Calculated properties

HSE06//r2SCAN+rVV10 gives partially Cl-substituted Ge(100)-(2×1) with one OH and one H per dimer and all OH on the same side of the row, 0.8 OH nm⁻² exchanged for Cl (A = 1.28 nm² per surface cell) (remark: r2SCAN+rVV10 missed its lab check on level shifts) an E_VBM − E_vac for the upper half of the slab of -5.57 eV and a LUMO level of the upper half of the slab relative to vacuum of -3.83 eV.

PBEsol on HSE06 geometries gives a Re-on-Ga substitution (Re_Ga) in wurtzite GaN (charge +1, spin 1/2, about Cs symmetry, nucleus: Ga with 4 N at 1.93 to 1.98 Å, 3.28 Å from the atom with the most spin, mean of 2 alike) a nuclear quadrupole coupling constant (NQCC) of gallium-69 of 11.8 MHz and a Voronoi spin population of the atom of 0.008 electrons.

CCSD(T)//ωB97X-D3(BJ) gives the gas-phase protolysis Ga(C2H5)2(NH2) + NH3 → Ga(C2H5)(NH2)2 + C2H6 (remark: the same calculation in ωB97M-V missed its lab check on activation energies; its basis overbinds saddles with such heavy atoms, so the barrier is probably too low) an enthalpy of activation at 298 K (singlet pathway, from separated reactants) of 91.6 kJ/mol.

r2SCAN+rVV10 predicts that the reaction Si-Si + H2S → Si-SH + H-Si of one molecule with one Si-Si bond in hydrogenated amorphous silicon carbide (SiC:H) with 42% H (modelled as Si40C44H60) (at one 2.31 Å bond picked as typical, with the attacked Si bonded to 1 H, 2 C and 1 Si, and the leaving Si to 2 C and 2 Si at angles of 103°, 113° and 114° to the bond, before the molecule comes) (remark: the glass is a bond-switching model) has a Bader charge on the attacked Si atom of 2.11 e and an atoms-in-molecules (AIM) net charge of the leaving silicon of 1.54 e.

r2SCAN on HSE06 geometries predicts that La on Hf's site next to a vacancy of O in HfZrO4 (Pc) (polar orthorhombic phase, Hf and Zr in alternate (001) planes, charge -2, spin 1/2, on the O site with 2 Hf and 1 Zr at a mean 2.11 Å, about C1 symmetry, nucleus: O with 2 Hf at 2.12 to 2.23 Å and 2 Zr at 2.17 to 2.19 Å, 2.19 Å from the atom with the most spin) has an eQV_zz/h at the ¹⁷O nucleus of 1.00 MHz and a Voronoi spin population of the atom of 0.055 electrons.

HSE06 ΔSCF predicts that an N atom (bonded to 2 Al at 1.90 to 1.91 Å and 2 Ga at 1.95 to 1.97 Å; 3.2 Å from the defect's centre; 4.1 Å into the Al0.25Ga0.75N from the interface at the Ga face (0001) of Al0.25Ga0.75N) at an N vacancy (charge +1; 4.0 Å into the Al0.25Ga0.75N from the interface at the Ga face (0001) of Al0.25Ga0.75N) in a stack of Al₂O₃ film on the Al₀.₂₅Ga₀.₇₅N(0001) substrate (remark: atoms' shifts narrowly missed their lab check; one small model of the interface; the glass has partly ordered) has a ΔE_B(N 1s) with respect to the mean E_B inside the Al₀.₂₅Ga₀.₇₅N without the defect of 0.27 eV.

harmonic transition-state theory on r2SCAN+rVV10//rev-vdW-DF2 predicts that *SiH(CH₃)₃ → *Si(CH₃)₃ + *H on CH₃*-precovered Ru(0001), 5.9 CH₃* nm⁻² (lateral cell area: 1.02 nm²) (remark: the same calculation in rev-vdW-DF2 missed its lab check on clean surfaces' barriers; an adsorbed state may be short-lived; may be too fast, as any rise to the separated fragments isn't counted) has a log10 k_fwd (s⁻¹) at 200 °C of 9.8, a log10 k_fwd (s⁻¹) at 300 °C of 10.0 and a log10 k_fwd (s⁻¹) at 400 °C of 10.2.

r2SCAN+rVV10 predicts that one HCl molecule in GeSe₂ glass (energetically preferred site in one glass model, centered 3.35 Å from the nearest atom of the unperturbed network, closest approach H–Se at 2.35 Å, guest at rest) (remark: a learned potential made the glass) has a net Bader charge on the molecule of -0.06 e, an intramolecular bond distance of 1.307 Å, a maximum atomic displacement of the glass of 0.17 Å and a glass strain energy of 0.05 eV.